First-principles data

According to r2SCAN molecular dynamics, a knocked-on molybdenum atom in MoS2 (2H structure, 6-fold S coordination, 150 atoms per simulation cell, 0 K, r2SCAN+rVV10 lattice, initial velocity ≈3° from [-1010] and 38° from one of the atom's outgoing bond vectors, along a line missing the S 1.9 Å ahead by 1.5 Å) (remark: not checked against measurements; from the kinematics of one head-on collision with a free atom) has a lowest Xe ion impact energy that can deliver the threshold recoil for any residual damage of 42.0 eV and an E_min of electrons to transfer E_d (any surviving defect) of 936 keV.